First-principles data

When an adsorbed H atom on the Si-terminated NbSi₂(101̄2) surface precovered with 9.1 Cl atoms/nm² (slab cell with a surface area of 1.53 nm²) is calculated with rev-vdW-DF2 (remark: the surface itself rearranges; the layer rearranges into a lower form than its reference; the layer has a lower arrangement that the search missed; the search may have missed a lower arrangement of the layer; may include a further rebuilding of the surface), the shortest bond from adsorbate H to surface Si is 1.76 Å and the shortest bond from adsorbate H to surface Nb is 1.88 Å.

When atomic H adsorbed on Si-terminated C54-TiSi2(111) precovered with 1.7 C6H6 per nm² (1.82 nm² cell) is calculated with rev-vdW-DF2, the shortest bond from adsorbate H to surface Si is 1.64 Å and the shortest bond from adsorbate H to surface Ti is 1.93 Å.